Computed values

Compound	Symmetry	Case	Method	Remark	Residual electrical resistivity [micro-ohm cm]	Residual electrical resistivity normalized by defect concentration [μΩ cm per % of sites]
NiSi	Pnma	randomly placed W atoms on Ni sites, 12.0 per 100 lattice sites, or 24% of the Ni sites, atoms at rest, averaged over directions	PBEsol + Kubo-Greenwood	a cell changed shape, which a film might not allow	201	17